First-principles data

Within r²SCAN+rVV10, C12H14Cl2I4N2Pb [P21/c, no. 14] is found to have a 46 component of the elastic stiffness tensor in Voigt notation of -1.1 GPa.